Simulation summary

The (11-20) surface plane of hexagonal molybdenum monophosphide (slab thickness = 4.8 Å) was studied in PBE, where its density of states within about 0.2 eV of the Fermi level equals 0.397 states/eV per atom. Within PBEsol, silver hydrogen difluoride [R-3m] is found to have an energy of formation of -1.3 eV per atom. The (010) surface plane of ordered RuP0.5As0.5 [Pmn2_1] (slab thickness = 5.6 Å) was studied in PW91, where its density of states within about 0.2 eV of the Fermi level equals 1.114 states/eV per atom. Within HSE06, a neutral Te-on-Se antisite (next to 1 Bi and 2 Sb) in Bi3Sb3Se4Te5 [P1] (30-atom cell) is found to have a theoretical widest gap near the Fermi level of 0.607 eV and a theoretical gap between filled and empty levels of 0.607 eV. Within PBE+D3(BJ), Bi_Te in ordered SnSSe0.5Te0.5 [P3m1] (biaxially strained by -2% in the ordered crystal's own (0001) plane, 1 out of 4) is found to have a substitution energy of -0.1 eV. Within PBEsol, the (100) surface plane of Ir2Co [Immm] (slab thickness = 5.3 Å) is found to have a density of states within about 0.2 eV of the Fermi level of 1.481 states/eV per atom, a spin polarisation near the Fermi level of -14.87 % and a largest spin moment on one atom of 1.691 μB. Se_Sb (next to 1 Ge and 3 Sn) in ordered Sn0.5Ge0.5Sb [R3m] (6.25% Se substitution) was studied in PBEsol, where its density of states within about 0.4 eV of the Fermi level equals 0.345 states/eV per atom. Within HSEsol, P_Se in ordered MgS0.5Se0.5 [P3m1] (1/9 substitution) is found to have a theoretical widest gap near the Fermi level of 2.146 eV, a theoretical gap between filled and empty levels of 0.939 eV, a net spin moment of the cell of 1 μB and a largest spin moment on one atom of 0.301 μB. Within r2SCAN, the (110) surface plane of NiCu2 [Fm-3m] (slab thickness = 11.3 Å) is found to have a work function of 4.8 eV. ordered InSe0.75S0.25 [R3m] was studied in MACE-MPA-0+D3(BJ) (machine-learned potential), where its energy of formation equals -0.5 eV per atom. Within PBE, LaGeSn [I-4m2] is found to have a lattice constant a of 4.335 Å, a lattice constant c of 17.76 Å, a density of 6.573 g/cm³, a mean distance to the nearest neighbour of 2.885 Å and a shortest distance between two atoms of 2.561 Å. A 2D slab of carbon was studied in HSE03 (remark: doubtful), where its work function equals 4.3 eV.